1. B4PN3, atomically thin sheet: PET-MAD-S 1.6 (machine-learned potential) (remark: doubtful: the cell and its end members may not have kept one structure) ΔE_mix vs. isostructural 2D BN and 2D BP 404.2 meV per atom
2. B2PN, atomically thin sheet: PBE (remark: doubtful: the cell and its end members may not have kept one structure) ΔE_mix vs. isostructural 2D BN and 2D BP 405.0 meV per atom